DFT results

## gas-phase dissociative ionization e⁻ + Ir(acac)(cod) → Ir(acac) + cod⁺ + 2 e⁻, acac: acetylacetonato, cod: 1,5-cyclooctadiene
ωB97M-V//ωB97X-D3(BJ) results
remark: not checked against measurements
thermochemical reaction threshold ΔE(0 K): 13.57 eV